DFT results

## CdCu2S3SiTe (Cm, no. 8)
DFT-HSE06 results
avg. distance from S to its 4 NNs: 2.360 Å
avg. distance from Te to its 4 NNs: 2.609 Å

## Cd2HgZnSe2S2 (Pmm2)
DFT-HSE06 results
avg. distance from S to its 4 NNs: 2.523 Å

## Mg2O3S3ScW (P1, no. 1)
DFT-r2SCAN results
avg. distance from S to its 4 NNs: 2.523 Å

## ordered Li2SiSe0.5S2.5 (P1, no. 1)
DFT-HSE06 results
avg. distance from S to its 4 NNs: 2.343 Å

## Cd2ZnSeSTe (C2)
DFT-HSE06 results
avg. distance from S to its 4 NNs: 2.525 Å
avg. distance from Se to its 4 NNs: 2.632 Å

## Rb2Li2Cd2SeS3 (C2)
DFT-r2SCAN results
avg. distance from S to its 4 NNs: 2.546 Å
avg. distance from Se to its 4 NNs: 2.654 Å

## ordered Cd0.5Hg0.5S0.75Te0.25 (Pm, no. 6)
DFT-r2SCAN results
avg. distance from S to its 4 NNs: 2.580 Å

## Cd4SSe2Te3Zn2 (P1, no. 1)
DFT-HSE06 results
avg. distance from S to its 4 NNs: 2.527 Å

## CuGaHg2S2Te2 (P1, no. 1)
DFT-r2SCAN results
avg. distance from S to its 4 NNs: 2.459 Å

## ordered Hg0.75Zn0.25Se0.25S0.5Te0.25 (Cm, no. 8)
DFT-r2SCAN results
avg. distance from S to its 4 NNs: 2.547 Å
avg. distance from Se to its 4 NNs: 2.633 Å

## S4Te3Y4 (C2/m, no. 12)
DFT-r2SCAN results
avg. distance from S to its 4 NNs: 2.728 Å

## Cr3SSe5V (P1, no. 1)
DFT-r2SCAN results
avg. distance from S to its 4 NNs: 2.428 Å

## ordered Cu2ZrSe1.5S1.5 (Cm, no. 8)
DFT-HSE06 results
avg. distance from S to its 4 NNs: 2.406 Å
avg. distance from Se to its 4 NNs: 2.606 Å

## Ag2Ga2TeS3 (C2)
DFT-HSE06 results
avg. distance from S to its 4 NNs: 2.452 Å
avg. distance from Te to its 4 NNs: 2.686 Å

## BeS2Zn (Cm, no. 8)
DFT-r2SCAN results
avg. distance from S to its 4 NNs: 2.224 Å

## ordered InSbTe0.5S1.5Se (Pm, no. 6)
r²SCAN+D3(BJ) results
avg. distance from S to its 4 NNs: 2.774 Å
avg. distance from Te to its 4 NNs: 2.873 Å